First-principles data

With harmonic transition-state theory on r2SCAN+rVV10//rev-vdW-DF2, we obtain for CCO* → CO* + C* on Ru(0001) (remark: the same calculation in rev-vdW-DF2 missed its lab check on barriers) a base-10 logarithm of the forward reaction rate constant in s⁻¹ at 200 °C of 9.8, a base-10 logarithm of the forward reaction rate constant in s⁻¹ at 300 °C of 10.2, a base-10 logarithm of the forward reaction rate constant in s⁻¹ at 400 °C of 10.6 and a 300 °C reverse rate constant per site at unit coverages, log10(k/s⁻¹) of 2.9.
With harmonic transition-state theory on RPBE//rev-vdW-DF2, we obtain for the reaction MoOCl* → MoCl* + O* on Mo(110) a base-10 logarithm of the forward reaction rate constant in s⁻¹ at 200 °C of 7.7, a base-10 logarithm of the forward reaction rate constant in s⁻¹ at 300 °C of 8.6, a base-10 logarithm of the forward reaction rate constant in s⁻¹ at 400 °C of 9.2 and a 300 °C reverse rate constant per site at unit coverages, log10(k/s⁻¹) of 7.7.
Calculations on the reaction (Cp)* → CHCHCHCHCH* on Rh(111) precovered with 3.0 I per nm² (1.01 nm² cell) with harmonic transition-state theory on rev-vdW-DF2 (remark: this method missed its lab check on clean surfaces' barriers) yield a base-10 logarithm of the forward reaction rate constant in s⁻¹ at 200 °C of 0.5, a base-10 logarithm of the forward reaction rate constant in s⁻¹ at 300 °C of 2.7, a base-10 logarithm of the forward reaction rate constant in s⁻¹ at 400 °C of 4.3 and a lg(k_rev/s⁻¹) at 300 °C of 6.6.